First-principles data

We ran DD-r²SCAN + one-dimensional multiphonon theory with HSE06 coupling on a defect pair of the H interstitial and a Sc-for-Hf substitution in baddeleyite-type hafnium oxide (net spin 1 μB at charge +1 and 0 μB at charge 0) (remark: the host also self-traps holes; from an extrapolated curve; near or past the s-wave limit, so it only shows fast capture; such values missed their lab check badly, and real capture can be far faster) and found that its direct nonradiative multiphonon hole capture cross section at T = 300 K, initial charge state 0 is 7.4e-14 cm².